Simulation summary

| compound | symmetry | functional | result |
|---|---|---|---|
| rubidium gold bromide (Rb$_2$AuBr) | R-3m | HSE06 hybrid DFT | crystal density 4.224 g/cm³; mean distance to the closest neighbouring atom 3.514 angstrom; lattice parameter along the a axis 4.976 angstrom; cell length c 24.62 angstrom; mean distance d$_{avg}$ of the 6 nearest atoms from the Br site 3.496 angstrom |
| Ta7In | Fm-3m | r2SCAN meta-GGA | crystal density 15.42 g/cm³; mean distance to the closest neighbouring atom 2.974 angstrom; lattice parameter along the a axis 8.410 angstrom; mean distance d$_{avg}$ of the 12 nearest atoms from the Ta site 2.974 angstrom |
| YIr$_2$B$_2$C | I4/mmm | r2SCAN meta-GGA | crystal density 11.22 g/cm³; mean distance to the closest neighbouring atom 1.930 angstrom; lattice parameter along the a axis 3.785 angstrom; cell length c 10.47 angstrom; mean distance d$_{avg}$ of the 4 nearest atoms from the Ir site 2.196 angstrom |
| KScTeSe | P1 | r2SCAN meta-GGA | crystal density 4.108 g/cm³; mean distance to the closest neighbouring atom 2.918 angstrom; lattice parameter along the a axis 7.189 angstrom; b-axis length 7.193 angstrom; cell length c 8.231 angstrom; average distance between Se and its 3 nearest neighbours 2.756 angstrom |